First-principles data

CuCr2WO8 in Cmmm by r2SCAN+U => density 6.55 g/cm3
CsCaSb (cesium calcium antimonide) in P4/nmm, no. 129 by r2SCAN+rVV10 => slope of Eg versus pressure -13.2 meV/GPa, calculated volume deformation potential of the band gap aV 0.26 eV, calculated V(∂Eg^dir/∂V) -0.04 eV, bulk modulus 19.8 GPa